Calculations on neutral v_Cr (site 2 of 2) in SrCaCr2O8 (I-4m2) (36 atoms per supercell, pure elements as reference) with HSE06 hybrid DFT (remark: doubtful) yield a formation energy of 14.95 eV.

Calculations on neutral v_Rh (site 1 of 2) in Rh3Ni (I4/mmm) (32-site supercell, μ_Rh at the Rh-rich limit) with GGA-PBEsol yield a formation energy of 2.32 eV.

With r2SCAN+SOC, we obtain for neutral v_In (site 1 of 3) in PtIn6 (P4/mmm) (28-site supercell, μ_Pt at the Pt-rich limit) a formation energy of -0.23 eV.

With DFT-LDA, we obtain for neutral Sc_Al (8-fold site) in Sc4MoAl3 (I4/mmm) (32 atoms per supercell, pure elements as reference) (remark: doubtful: it includes the strain energy of another functional's geometry) a formation energy of 1.45 eV.

Calculations on neutral v_Ba in BaSn2Te3 (Pmc21) (24 atoms per supercell, pure elements as reference) with GGA-PBEsol yield a formation energy of 4.23 eV.

With r2SCAN meta-GGA, we obtain for a neutral Ge-on-Pt antisite (5-fold site) in Ba2Pt3CuGe4 (P-4m2) (30-atom cell, from the pure elements) a formation energy of 0.96 eV.

Calculations on neutral C_i in TaMo3Ge4Si4 (Pm) (24 atoms per supercell, pure elements as reference) with HSE06 hybrid DFT (remark: doubtful: it includes the strain energy of another functional's geometry) yield a formation energy of 2.67 eV.

With PET-OMat-S+D3(BJ) (machine-learned potential), we obtain for a neutral Cu interstitial in Si4CGe3 (C2) (64-atom cell, from the pure elements) a formation energy of 1.43 eV.

Calculations on a neutral Cs vacancy in Cs2ZrO3 (Cmcm) (36-atom cell, from the pure elements) with SevenNet-l3i5+D3(BJ) (machine-learned potential) yield a formation energy of 2.52 eV.

Calculations on neutral v_Ni in CeNiSb2 (P4/nmm) (32 atoms per supercell, pure elements as reference) with optPBE-vdW (remark: doubtful: it includes the strain energy of another functional's geometry) yield a formation energy of 0.19 eV.

Calculations on a neutral Sn interstitial in Sn4AsTe2S (P2/m) (32-atom cell, from the pure elements) with GGA-PBEsol yield a formation energy of 1.40 eV.

Calculations on neutral Mn_Ti in Ti2MnTe6 (P-3m1) (36 atoms per supercell, pure elements as reference) with r2SCAN+rVV10 yield a formation energy of 1.39 eV.

With GGA-PBEsol, we obtain for neutral v_O in Ba2CaFeO6 (Fm-3m) (30 atoms per supercell, pure elements as reference) a formation energy of 0.15 eV.

With MACE-MPA-0 (machine-learned potential), we obtain for neutral v_Zn (site 1 of 5) in TiAg3Zn12 (P4/mmm) (32 atoms per supercell, pure elements as reference) a formation energy of 1.36 eV.

Calculations on a neutral Ti vacancy (next to 2 Ga, 8 Ti and 2 Zn) in Ti6ZnGa (P4/mmm) (32-atom cell, from the pure elements) with MS1 (remark: doubtful: it includes the strain energy of another functional's geometry) yield a formation energy of 2.14 eV.

Calculations on neutral v_Si (8-fold site) in Zr5Si4 (P63/mcm) (36-site supercell, μ_Si at the Si-rich limit) with HSE06 hybrid DFT (remark: doubtful: it includes the strain energy of another functional's geometry) yield a formation energy of 1.17 eV.

With GGA-PBEsol, we obtain for neutral Cu_Hf in KCuHfS3 (Cmcm) (36 atoms per supercell, pure elements as reference) (remark: doubtful) a formation energy of 6.20 eV.

Calculations on neutral Se_i in InGa5Se5S (Cm) (36 atoms per supercell, pure elements as reference) with r2SCAN+D4 yield a formation energy of 2.22 eV.

With GGA-PBEsol, we obtain for neutral v_W in WMo7 (R-3m) (32-site supercell, μ_Mo at the Mo-rich limit) a formation energy of 2.99 eV.

Calculations on a neutral Si vacancy in Ti4Co7Si6 (Im-3m) (34-atom cell, from the pure elements) with PET-OMat-S (machine-learned potential) yield a formation energy of 3.18 eV.

With r2SCAN meta-GGA, we obtain for neutral v_Se (next to 1 Ag, 2 Bi and 3 Sr) in SrAgBiSe3 (P21/m) (24 atoms per supercell, pure elements as reference) a formation energy of 2.08 eV.

Calculations on a neutral O vacancy (site 3 of 3) in La3InO3 (C2/m) (28-atom cell, from the pure elements) with SevenNet-0 (machine-learned potential) yield a formation energy of 5.73 eV.

Calculations on neutral v_Pd in LaRhPdSi2 (I-4m2) (25 atoms per supercell, pure elements as reference) with GGA-PBEsol yield a formation energy of 2.12 eV.

Calculations on neutral Bi_Sc (site 2 of 2) in Sc2BiTe (R3m) (28 atoms per supercell, pure elements as reference) with HSE06 hybrid DFT (remark: doubtful: it includes the strain energy of another functional's geometry) yield a formation energy of 3.18 eV.